With harmonic transition-state theory on r2SCAN+rVV10//rev-vdW-DF2, we obtain for the reaction HCOOH* → CHOH* + O* on Ir(111) precovered with 7.8 CO per nm² (1.03 nm² cell) (remark: the same calculation in rev-vdW-DF2 missed its lab check on clean surfaces' barriers; the barrier may be too high, as the path starts above the reactants' lowest state; the layer rearranges into a higher form than its reference, and a lower one may exist) a log10 of the forward rate coefficient in s⁻¹ at 200 °C of -3.9, a log10 of the forward rate coefficient in s⁻¹ at 300 °C of -1.1, a log10 of the forward rate coefficient in s⁻¹ at 400 °C of 0.9 and a common logarithm of the reaction probability per surface collision from the gas phase at 300 °C, layer blocking not included of -11.6.
With harmonic transition-state theory on optB88-vdW//rev-vdW-DF2, we obtain for the reaction Ru(tmm)(CO)3* → Ru(CH2C(CH)CH2)(CO)3* + H* on Ru(10-15) precovered with 2.4 tmm per nm² (1.69 nm² cell, tmm: trimethylenemethane) (remark: the same calculation in rev-vdW-DF2 missed its lab check on clean surfaces' barriers; a ligand is bound by another atom than usual; the barrier may be far too high, as the path may not begin at the reactant's lowest pose; may be too fast, as any rise to the separated fragments isn't counted) a log10 of the forward rate coefficient in s⁻¹ at 200 °C of 5.5, a log10 of the forward rate coefficient in s⁻¹ at 300 °C of 7.1 and a log10 of the forward rate coefficient in s⁻¹ at 400 °C of 8.2.
Calculations on the reaction CHCHCCHCHC* → CHCHCCHCH* + C* on Rh(100) with harmonic transition-state theory on RPBE//rev-vdW-DF2 yield a log10 of the forward rate coefficient in s⁻¹ at 200 °C of 4.4, a log10 of the forward rate coefficient in s⁻¹ at 300 °C of 5.9, a log10 of the forward rate coefficient in s⁻¹ at 400 °C of 7.0 and a log10 k_b (s⁻¹ per site, unit coverages) at 300 °C of 0.6.